| compound | method | breakdown voltage [V] | peak field at breakdown [MV/cm] | log10 of the tunnelling current at breakdown [A/cm²] | field at which electrons ionise 10⁴ times per cm [MV/cm] | electrons' drift velocity at breakdown [10⁷ cm/s] |
|---|---|---|---|---|---|---|
| 20 um 3C-GaN with 4E15/cm3 doping | VASP (PBE) | 1130 | 1.30 | -5.40 | 1.81 | 1.26 |